Simulation summary

crystal & space group & system & functional & remark & direct nonradiative multiphonon electron capture cross section at T = 300 K, initial charge state +1 [cm²] \\
\hline
monoclinic HfO2 & P21/c & N on O's site next to a vacancy of O, on the O site with 4 Hf neighbours at a mean 2.20 Å and the O site with 3 Hf neighbours at a mean 2.08 Å, net spin 0 μB at charge +1 and 1 μB at charge 0 & DD-r²SCAN + one-dimensional multiphonon theory with HSE06 coupling & other routes probably dominate; such values missed their lab check badly, and real capture can be far faster & 3.6e-17 \\